Within hybrid DFT (HSE06), Rb₂LiMnH₆ (#164) is found to have a total magnetic moment per atom of 0.20 μB per atom. Fe₅Ge₃ (#140) was studied in DFT (PBEsol), where its V/N equals 12.0 Å³ per atom. Within DFT (r2SCAN), AgNbWO₆ (#113) (remark: doubtful) is found to have a hole effective mass (harmonic mean over directions) of 4.066 m_0. iron(II) selenate (#63) was studied in CHGNet 0.3.0 (machine-learned potential) (remark: not the ground state; doubtful: it relaxed to a cell whose proportions differ from the given one's by over 8%), where its bulk elastic modulus equals 63 GPa. Sc₃Cu₄ (#139) ((001) biaxial strain, ε = +0.8%) was studied in hybrid DFT (HSE06), where its density of states N(E) averaged over approximately EF ± 0.2 eV equals 0.382 states/eV per atom, its spin polarization around the Fermi energy equals 17.95 %, its largest single-site spin moment (m_max) equals 0.323 Bohr magnetons, its strain energy equals 0.881 meV per atom and its avg. in-plane stress (+ = tension) equals 0.981 GPa. Within DFT (PBEsol), Ag₅Ga₃ (#12) is found to have a V/N of 16.4 Å³ per atom. MnFe₃Co₃ (#42) was studied in r2SCAN+rVV10, where its total magnetic moment per atom equals 2.45 μB per atom. TaPtS₄ (#10) (under an applied pressure of 1 GPa) was studied in optB88-vdW, where its V/N equals 19.6 Å³ per atom. CH3N3O2Se (P-1) was studied in HSE06+D3(BJ), where its theoretical Eg (direct) equals 5.038 eV and its hole effective mass (harmonic mean over directions) equals 3.406 m_0. Within DFT (PBEsol), Sc₅Sb (#65) (under an applied pressure of 1 GPa) is found to have a density of states N(E) averaged over approximately EF ± 0.2 eV of 1.509 states/eV per atom. Within DFT (r2SCAN), Au2ZnSiSe4 (Pmn21) (-3% uniaxial strain along [001]) is found to have a lattice constant a of 7.851 Å, a b-axis lattice constant of 7.556 Å, a lattice parameter c of 6.533 Å, a mass per unit volume of 6.883 g cm⁻³, a mean nearest-neighbour (NN) spacing of 2.358 Å and a d_min(Zn–first shell) of 2.438 Å. Sr₂Sc₂O₅ (#123) was studied in MS2, where its median of the energy distribution of optical transitions equals 8.020 eV. Within DFT (r2SCAN), NbW₅Mo (#42) is found to have a density of states N(E) averaged over approximately EF ± 0.2 eV of 0.394 states/eV per atom. Within MGGAC, MnCo₇ (#225) ((001) biaxial strain, ε = +2%) is found to have a theoretical Eg of 0.00 eV. LiYbTe₂ (#166) was studied in BEEF-vdW, where its lowest zone-center optical phonon frequency (negative if imaginary) equals -202.9 cm-1. Within HSE06+BSE, B3 beryllium sulphide is found to have an exciton binding energy (lowest direct state) of 0.344 eV, a lowest optically allowed excitonic transition energy of 6.348 eV and a refractive index at λ = 589 nm from the Bethe–Salpeter equation of 2.511.